Simulation summary

Within MS-PBEl, SrPdSi2Ge in #5 (remark: doubtful: it includes the strain energy of another functional's geometry) is found to have a mixing enthalpy with respect to I4mm SrPdSi3 and I4mm SrPdGe3 of 15.28 meV per atom.
Within r²SCAN, La2Pd5Pt7Sb2 in Fmm2 is found to have a density of states N(E) averaged over approximately EF ± 0.4 eV of 0.345 states/eV per atom and a mixing enthalpy with respect to P4/mmm LaPd6Sb and P4/mmm LaPt6Sb of -22.02 meV per atom.
Hf5ZrTi2N4 (hafnium zirconium titanium nitride) in #1 was studied in vdW-DF3-opt1, where its density of states N(E) averaged over approximately EF ± 0.4 eV equals 0.481 states/eV per atom.
Ga3NAs2 in #25 was studied in r²SCAN, where its computed HOMO-LUMO gap equals 0.000 eV.
Ba2Ga3Si (barium gallium silicide) in #187 was studied in PBEsol, where its atomic volume equals 27 Å^3/atom.
A neutral Ag-site vacancy (site 1 of 3) in Ag3In intermetallic in #12 (supercell size: 32 atoms, chemical potential limit: In-rich) was studied in r²SCAN, where its formation energy E_f equals 0.5 eV.
A (110) slab of Ba2AuP (barium gold phosphide) (film thickness ~8 Å, plane indexed on the ordered lattice) was studied in HSE06, where its computed energy band gap equals 0.6 eV.
The (110) facet of Ta4Rh intermetallic in #87 (t_film = 15.1 Å) was studied in MS1 (remark: doubtful: it includes the strain energy of another functional's geometry), where its surface energy per unit area equals 3.5 J/m^2.
The (010) facet of CuTiGe (copper titanium germanide) in #62 (t_film = 5.7 Å) was studied in r2SCAN+SOC (remark: doubtful: it includes the strain energy of another functional's geometry), where its surface energy per unit area equals 1.9 J/m^2.
The (001) facet of CaLa2Zn intermetallic in #71 (t_film = 6.1 Å) was studied in PET-OMAD-S (machine-learned potential), where its surface energy per unit area equals 1.1 J/m^2.
A (110) slab of CaLaPdAu intermetallic (approx. thickness 10 Å, Ag instead of the outermost Au) was studied in SOGGA, where its density of states N(E) averaged over approximately EF ± 0.2 eV equals 0.817 states/eV per atom.
Within LDA, NiIn2Te4 in I-4 is found to have a density of states N(E) averaged over approximately EF ± 0.4 eV of 0.734 states/eV per atom.